Simulation summary

CaHgO2 [No. 166]; DFT (r2SCAN); G: 17 GPa; E-modulus: 48 GPa